Calculated properties

Calculations on a regular Si-Si bond with added O near the interface of nitrided SiO2 on Si(001) (1.2 Å into the Si from interface 1) with HISS (remark: one site in one model; not checked against measurements) yield an energy of the passivation reaction with respect to free O2 molecules, for a Fermi level at the center of the Si bandgap (negative values exothermic) of -4.69 eV and a passivation reaction energy (negative if exothermic) from H2O, releasing H2 (Fermi level at mid-gap of Si) of -1.93 eV. Calculations on a Si dangling bond (backed by three O) with added O near the interface of SiO2 on the polar faces of 4H-SiC (4.6 Å into the amorphous SiO2 from interface 1, the Si face, (0001), of 4H-SiC against SiO2) with DFT-r2SCAN (remark: one site in one model; the site was built around H, so may be tight; a lower structure may be missing; the passivant also bonds to other atoms; not checked against measurements) yield a ΔE_rxn of passivation by atom exchange with molecular O2 (< 0 if exothermic, mid-gap Fermi level in 4H-SiC) of -3.38 eV and a passivation reaction energy (negative if exothermic) from H2O, releasing H2 (Fermi level at mid-gap of 4H-SiC) of -0.90 eV. Calculations on the O-decorated •Si≡Si_3 center in the near-interface region of a HfO2/Si(001) stack (0.6 Å into the Si from interface 1, the upper (001) face of Si against HfO2) with DFT-r2SCAN (remark: one site in one model; the site was built around H, so may be tight; a lower structure may be missing; the passivant also bonds to other atoms; not checked against measurements) yield an energy of the passivation reaction with respect to free O2 molecules, for a Fermi level at the center of the Si bandgap (negative values exothermic) of -3.54 eV and a passivation reaction energy (negative if exothermic) from H2O, releasing H2 (Fermi level at mid-gap of Si) of -1.05 eV. Calculations on a Si dangling bond (backed by three Si, a model of the Pb1 centre) with added O near the interface of Si(001)/Si4O5N2 interface (1.1 Å into the Si from interface 2) with DFT-HSE06 (remark: one site in one model; the site was built around H, so may be tight; a lower structure may be missing; the passivant also bonds to other atoms; not checked against measurements) yield an energy of the passivation reaction with respect to free O2 molecules, for a Fermi level at the center of the Si bandgap (negative values exothermic) of -2.54 eV and a passivation reaction energy (negative if exothermic) from H2O, releasing H2 (Fermi level at mid-gap of Si) of 0.07 eV. With HISS, we obtain for an N vacancy with added O near the interface of pseudomorphic Al0.25Ga0.75N on GaN(0001) (1.6 Å into the GaN from interface 1, the Ga face, (0001), of GaN against Al0.25Ga0.75N) (remark: one site in one model; not checked against measurements) a passivation reaction energy relative to O2 molecules, with the Fermi level at GaN midgap (negative if exothermic) of -5.62 eV and a passivation reaction energy (negative if exothermic) from H2O, releasing H2 (Fermi level at mid-gap of GaN) of -2.86 eV.